First-principles data

crystal  space group  system  theory  calculated bandgap [eV]
CaRu3Ge2  #191  spin polarization neglected  r²SCAN  0.0
LuCo4B4  #94  -  r²SCAN  0.0
CsHSeO4  #14  -  r2SCAN+rVV10  4.7
Li2Tl  #63  -  PBE  0.0